We ran r2SCAN+rVV10 on Ta2NiRh [Pmm2] (3 + 3 superlattice) and found that its N(E) within ~0.4 eV of EF is 0.888 states/eV per atom. When CdCN2 (cadmium carbodiimide) [R-3m] is calculated with PBEsol (remark: doubtful), the directionally averaged hole effective mass (harmonic mean) is 0.804 m_e. We ran r²SCAN on CaYSeS [P4/mmm] (superlattice period 1 + 1) and found that its formation energy is -2.25 eV per atom. When BaMgPb [Pnma] is calculated with PBEsol+D3 (remark: doubtful: it includes the strain energy of another functional's geometry), the formation energy is -0.59 eV per atom.